{"compound": "MgLaCuGa", "space_group": "F-43m", "system": "neutral gallium vacancy defect, 32-atom supercell, referenced to the pure elements", "method": "optPBE-vdW", "remark": "doubtful: it includes the strain energy of another functional's geometry", "formation energy [eV]": 1.03}
{"compound": "Pb6CdSnS8", "space_group": "P2/m", "system": "neutral sulfur vacancy defect (next to 1 Cd and 5 Pb), 32-atom supercell, referenced to the pure elements", "method": "MACE-MPA-0 (machine-learned potential)", "formation energy [eV]": 1.76}